Cu$_3$AgGe$_2$S$_6$ (P1, no. 1) | GGA-PBEsol | computed energy gap 0.00 eV
NbCo$_3$ (P3m1, no. 156), $\mathrm{v_{Co}}^{0}$ center (site 2 of 5), supercell size: 36 atoms | GGA-PBEsol (remark: not the ground state) | average nearest-neighbor outward relaxation at the defect site -0.067 Å | largest atomic shift in the host crystal 0.099 Å
Sr$_2$YCu$_3$O$_6$(101) (P4/mmm, no. 123), film 10.7 angstroms in thickness | r²SCAN+D3(BJ)-ATM (remark: doubtful) | DOS within ~0.2 eV of E$_F$ 0.266 states/eV per atom
Cd$_2$HgS$_3$ (P6$_3$mc, no. 186), $\mathrm{Sb_{Cd}}$ center (site 2 of 2), substitution level 1/12 | HSE06 | computed energy of the lowest unoccupied state relative to the highest occupied state 0.000 eV
YLu$_3$S$_4$Te$_2$ (C2, no. 5) | HSE06 (remark: doubtful: it includes the strain energy of another functional's geometry) | enthalpy of mixing ΔH$_{mix}$ from the Immm end members Lu$_2$S$_2$Te and Y$_2$S$_2$Te 0.817 meV/atom
Sc$_6$In$_2$N (Fm$\bar{3}$m, no. 225), $\mathrm{H_{i}}^{0}$ center, 36-atom cell, μ$_i$ = μ$_i$(pure element) | AM05 (remark: doubtful: it includes the strain energy of another functional's geometry) | defect formation enthalpy ΔH$_f$ -0.71 eV
rock-salt TiC, $\mathrm{Ce_{Ti}}$ center, substitution level 1/16 | WC | DOS within ~0.4 eV of E$_F$ 0.206 states/eV per atom
LaIrPdAs$_2$ (P4/nmm, no. 129), $\mathrm{Sn_{As}}$ center (5-fold site), substitution level 1/16 | r²SCAN | unit-cell parameter a 4.442 Å | lattice parameter c 9.854 Å | average of the 5 shortest interatomic distances from the doping site 2.693 Å | change in average atomic volume 1.024 %
Sc2Cr2CSi2 (C2/m), (100) surface, 12.7 Å film | vdW-DF-cx (remark: doubtful: it includes the strain energy of another functional's geometry) | surface energy γ 2.93 J/m2
Sr$_2$Cu, (110)-oriented film, around 8 angstroms thick, outermost copper swapped out for palladium | r²SCAN | DOS within ~0.2 eV of E$_F$ 0.567 states/eV per atom
HfZrCSb (P6$_3$mc, no. 186), $\mathrm{C_{i}}^{0}$ center, supercell size: 32 atoms | GGA-PBEsol | DOS within ~0.4 eV of E$_F$ 0.422 states/eV per atom
NbRu$_3$, (0001)-oriented film, film thickness ~9 Å | HSE06 | computed energy gap 0.00 eV